First-principles data

According to DFT-LDA, a (001) superlattice of rutile TiO2 and SnO2 (2 and 1 cation planes in turn, stress-free) (remark: not checked against measurements; the rutile cell can't hold a distortion that may lower it) has a formation energy from 0.667 rutile TiO2 and 0.333 rutile SnO2 of 99.7 meV per formula unit.